Task: estimate the r2SCAN+rVV10 result for a Ni atom (bonded to 3 C, and to 4 Mo of the surface) of intact adsorbed NiCp2 on bare Mo(110) (coverage 0.89 per nm²) (remark: partly dissociated, with a bond stretched by over 18%; at best metastable, as a reacted form is lower).
Answer: shortest Ni–C bond 1.97 Å, d_max(Ni–C) 2.11 Å, minimum Ni–Mo bond distance to the substrate 2.38 Å, d_max(Ni–Mo_surf) 2.84 Å and height h above the top non-H atom of the adsorbate-free slab 1.8 Å